We ran r²SCAN on YHfPt6 (Amm2) and found that its volume is 17 Å³/atom.

When SrNiCuAu (Pm) is calculated with r²SCAN, the volume is 21 Å³/atom.

When orthorhombic GeO (Pmma, orthorhombic) is calculated with r²SCAN+D3(BJ), the volume is 17 Å³/atom.

We ran SevenNet-l3i5 (machine-learned potential) on tetragonal titanium niobium oxide TiNbO4 (I-4m2, tetragonal) and found that its volume is 13 Å³/atom.